| compound | space group | system | experiment | method | remark | result |
|---|---|---|---|---|---|---|
| Al₃Co₂Ti₃ | P-62m | - | - | PBEsol+SOC | - | N(E) within ~0.2 eV of EF 0.526 states/eV per atom |
| ScV2Ga4 | I4/mmm | - | - | HSEsol | - | mean atomic volume 15 Å^3/atom |
| InAuNi | Imma | - | - | r2SCAN meta-GGA | - | largest Au–ligand distance in the first coordination shell 3.322 angstrom |
| ZnZr₂N | Cmcm | - | - | HSE06 hybrid DFT | - | mean atomic volume 16 Å^3/atom |
| C₆H₁₃ClN₂ | Cmc2₁ | - | - | TASK | - | conduction-band effective mass 1.61 m0 |
| SrZnGa2 | Cmcm | - | - | MACE-MPA-0 (machine-learned potential) | - | VRH shear modulus G 16.33 GPa; Young's modulus (Voigt–Reuss–Hill average) 42.95 GPa; polycrystalline Poisson's ratio ν (Hill average) 0.315; polycrystalline longitudinal sound velocity 3.285 km s⁻¹; transverse acoustic velocity vT in polycrystalline form 1.708 km s⁻¹; Debye characteristic temperature from elastic data 204.1 K |
| CaPbC2O6 | R-3 | - | - | HSE06 hybrid DFT | - | calculated direct band gap 5.809 eV; median of the energy distribution of optical transitions 9.510 eV |
| PbPd₂ | P6₃/mmc | ε_biax = -1% in the (0001) plane | - | r2SCAN meta-GGA | - | mean atomic volume 18 Å^3/atom |
| A15 AuNb₃ | - | - | a = 5.203 Å (A15, arc-melted, annealed in vacuum 1 week at 1400 C) | r2SCAN meta-GGA | - | lattice parameter along the a axis 5.217 angstrom; density 11.12 g/cm^3; average nearest-neighbour interatomic distance 2.686 angstrom |
| CdK₄AsP | R3m | lattice fixed to that of K₄ZnAsP | - | DFT (PBEsol) | - | conduction-band effective mass 0.26 m0 |
| ZrPb₂O₂Se₂ | I4/mmm | - | - | HSE06 hybrid DFT | - | mean atomic volume 20 Å^3/atom |
| Co₂FeHf₃ | P-3m1 | [11-20], [1-100] shear strain component = +6.75% | - | MACE-MPA-0 (machine-learned potential) | - | E_strained − E_unstrained 13.90 meV atom⁻¹; shearing stress 4.214 GPa |
| Au₂PdTa₃ | P4/mmm | - | - | DFT (PBEsol) | - | mean atomic volume 17 Å^3/atom |
| Cu₈Li | I4/mmm | - | - | HSE06 hybrid DFT | - | mean atomic volume 12 Å^3/atom |
| Al₂Co₂RhIrTi₂ | P-4m2 | - | - | PBEsol+SOC | - | calculated bandgap 0.0 eV |
| C₆H₃F₃ | C2/c | external pressure of 4.5 GPa | - | HSE12 | - | conduction-band effective mass 2.66 m0 |
| BaNbS3 | Pm-3m | +1.5% biaxial strain in the (001) plane | - | DFT (PBEsol) | - | mean atomic volume 23 Å^3/atom |
| CrCo₂CuO₄ | C2/m | ε_biax = +0.8% in the (001) plane | - | DFT (PBEsol) | - | total magnetic moment per atom 0.5 Bohr magnetons per atom |
| CH₃Cl₃Sn | Pnma | - | - | HSE06+D3 | - | calculated direct band gap 5.336 eV |
| TlAuBr₄ | C2/m | - | - | SCAN | doubtful: it includes the strain energy of another functional's geometry | formation energy -0.6 eV per atom |
| VB4 | Immm | - | - | HSE06 hybrid DFT | - | incompressibility 275 GPa |
| K3AlF6 | I4/mmm | - | - | HSE06 hybrid DFT | - | mean atomic volume 17 Å^3/atom |
| inverse Heusler AlCoMn₂ | - | - | - | HSE12 | doubtful | calculated bandgap 0.0 eV |
| MgPbSSe | R-3m | R3m ordered phase, 12% dissimilar pairs | - | SevenNet-0 (machine-learned potential) | - | formation energy -0.9 eV per atom |
| CoGeO₃ | R32 | NM calculation | - | LDA+U | - | calculated bandgap 0.0 eV |
| GeS₂ | P3₁21 | - | GeS2 (phase not stated): formation enthalpy -125.4 kJ/mol, or -0.4332 eV/atom (298 K) | DFT-LDA | doubtful: it includes the strain energy of another functional's geometry | formation energy -0.3 eV per atom |
| Cu₂SrSe₂ | C2/c | - | - | DD-r²SCANH | - | calculated bandgap 1.7 eV |
| Al₅InN₆ | P3m1 | ε_biax = -1% in the (0001) plane | - | DFT (PBEsol) | - | harmonic mean of the directional hole effective masses 0.767 m0; E_strained − E_unstrained 2.940 meV atom⁻¹; average in-plane stress (σxx + σyy)/2 (tensile > 0) -4.117 GPa |
| Pu2O2S | P-3m1 | +0.8% uniaxial strain along [0001] | - | optPBE-vdW | - | highest spin magnetic moment among all atomic sites 4.968 μ_B; E_strained − E_unstrained 0.408 meV atom⁻¹; uniaxial stress (tension positive) 1.014 GPa |
| AsCl₅ | C2/m | external pressure of 2 GPa | - | HSE06+D3 | - | conduction-band effective mass 0.49 m0 |
| Al₃Ga₂NiLu₃ | P-62m | - | - | SevenNet-l3i5 (machine-learned potential) | - | elastic tensor component C44 45.33 GPa; polycrystalline Poisson's ratio ν (Hill average) 0.325; polycrystalline longitudinal sound velocity 4.135 km s⁻¹; transverse acoustic velocity vT in polycrystalline form 2.107 km s⁻¹; Debye characteristic temperature from elastic data 264.5 K |
| CrLiRb₂H₆ | P-3m1 | - | - | DFT (PBEsol) | - | formation energy -0.2 eV per atom |